Q: What does r²SCAN+rVV10 give for a loss peak (mostly the antisymmetric Si-O stretch of O bonded to two Si) in the infrared difference spectrum (after less before, reacting groups only, field normal to the surface, 20 cm-1 line width) of the step O-SiMe3* + Sn(NMe2)4 → O-Sn(NMe2)3* + SiMe3(NMe2) (earlier: SiMe3(NMe2) binds at O-H and loses NMe2 as HNMe2) on hydroxylated α-cristobalite SiO2(101) (single silanols, 4.9 OH/nm²) (cell area 1.6 nm²) (remark: not checked against measurements; the product may have lower forms)?
A: The per-cell reduction in infrared intensity IIR, from peak height as a single-line equivalent is 300 km/mol.